- ZrF2 adsorbed on Al-terminated D023-ZrAl3(110): rev-vdW-DF2 q_Bader(ads) 0.00 e, adsorption-induced work function change at a coverage of one adsorbate per 1.47 nm² 0.26 eV, ω_max of the adsorbate (harmonic) 606 cm^-1
- TaI5 adsorbed on the Al-terminated Al3Ta(110) surface pre-covered by 5.7 I nm⁻², supercell area of 1.4 nm²: rev-vdW-DF2 q_Bader(ads) -0.03 e, adsorbate-induced work function change -0.22 eV, ω_max of the adsorbate (harmonic) 214 cm^-1